Simulation summary

dielectric-dependent r2SCAN hybrid on r2SCAN geometries gives Be on Si's site at the Si core of the Lomer edge dislocation in SiC (F4̄3m, No. 216) (Burgers vector 1/2⟨110⟩, line along ⟨110⟩, glide plane (001), core structure: 5/7 ring, one defect per 12.3 Å of line) (remark: the same calculation in r2SCAN missed its lab check in Si; may be much too strong, as the cell's other dislocations add to the shear; the crystal between the cell's cores is strongly sheared) an Eb to the dislocation (Eb > 0 attractive), EF at midgap, q_core = 0, q_bulk = -1 of 1.48 eV.